Computed values

| Compound | System | Theory | Result |
|---|---|---|---|
| gaseous Ir(CH3S)(CO)2 | - | ωB97X-D3(BJ) | electric dipole magnitude 2.62 D |
| gaseous Mg(tBu)2 | name: bis(tert-butyl)magnesium | ωB97M-V without VV10//ωB97X-D3(BJ) | permanent dipole moment (PDM) 0.01 D |
| gaseous WH2(CH3S)Cp | - | ωB97X-D3(BJ) | electric dipole magnitude 3.42 D |
| gaseous RhHCp(SH)(CO) | - | ωB97X-D3(BJ) | electric dipole magnitude 4.24 D |
| gaseous SbMe2(NEtMe) | name: (ethylmethylamido)dimethylantimony | ωB97M-V without VV10//ωB97X-D3(BJ) | permanent dipole moment (PDM) 0.66 D |
| gaseous MoH(OOH)Cp2 | - | ωB97X-D3(BJ) | electric dipole magnitude 2.03 D |
| gaseous Fe(C10H16NO2)(hmds) (C10H16NO2 has SMILES CC([O-])=CC(C)=NCC1CCCO1) | from the crystal with space group P21/c, 4 formula units per primitive cell | rev-vdW-DF2 | magnitude of the molecular dipole 5.93 D; average Fe-O bond distance 2.064 Å; average Fe-N bond distance 1.958 Å |
| gaseous GeH3SiHF2 | - | ωB97X-D3(BJ) | electric dipole magnitude 1.62 D |
| gaseous RhH(PF3)3 | - | ωB97X-D3(BJ) | electric dipole magnitude 0.25 D |
| gaseous Zr(NMe2)3(O2CH) | name: tris(dimethylamido)(formato)zirconium | ωB97M-V without VV10//ωB97X-D3(BJ) | permanent dipole moment (PDM) 0.63 D |
| free pair of neutral lutetium and tantalum atoms | lowest electronic state found, positive when Ta carries the partial positive charge | scalar-relativistic r2SCAN | dipole moment with the atoms 0.9 Å apart -0.01 D; dipole moment with the atoms 1 Å apart 0.05 D; dipole moment with the atoms 1.1 Å apart 0.06 D; dipole moment with the atoms 1.2 Å apart -0.02 D; dipole moment with the atoms 1.3 Å apart -0.17 D; dipole moment with the atoms 1.4 Å apart -0.32 D |
| gaseous Sc(NH2NH)(MeCp)2 | - | ωB97X-D3(BJ) | electric dipole magnitude 2.50 D |
| gaseous Sn(CH3N(CH3)NH)Cl3 | - | ωB97X-D3(BJ) | electric dipole magnitude 3.76 D |
| gaseous Rh(CH3O)(chd) | chd: 1,3-cyclohexadiene | ωB97X-D3(BJ) | electric dipole magnitude 2.86 D |
| gaseous RuH(C6H6)(GeH3) | - | ωB97X-D3(BJ) | electric dipole magnitude 4.92 D |
| gaseous MoCl3F3 | - | ωB97X-D3(BJ) | electric dipole magnitude 0.94 D |